[r2SCAN] NbVB4 (space group P6/mmm): ρph(300 K) along the best-conducting direction (r2SCAN, SOC-corrected where applicable) = 10.10 micro-ohm cm
[r2SCAN] PdGe₂ (space group Pnnm): ρph(300 K) along the best-conducting direction (r2SCAN, SOC-corrected where applicable) = 13.32 micro-ohm cm
[r2SCAN] Ti2InN (space group P63/mmc): ρph(300 K) along the best-conducting direction (r2SCAN, SOC-corrected where applicable) = 32.80 micro-ohm cm
[r2SCAN] Zr₄Ga₃Ge (space group Pmm2): ρph(300 K) along the best-conducting direction (r2SCAN, SOC-corrected where applicable) = 12.97 micro-ohm cm
[r2SCAN] Zr₅Ge₃ (space group P6₃/mcm): ρph(300 K) along the best-conducting direction (r2SCAN, SOC-corrected where applicable) = 26.56 micro-ohm cm
[r2SCAN] YZrN₂ (space group R-3m): ρph(300 K) along the best-conducting direction (r2SCAN, SOC-corrected where applicable) = 12.81 micro-ohm cm
[r2SCAN] YRh₃In₂ (space group P-3m1): ρph(300 K) along the best-conducting direction (r2SCAN, SOC-corrected where applicable) = 14.35 micro-ohm cm
[r2SCAN] CaAgSi2 (space group Cmcm): ρph(300 K) along the best-conducting direction (r2SCAN, SOC-corrected where applicable) = 12.85 micro-ohm cm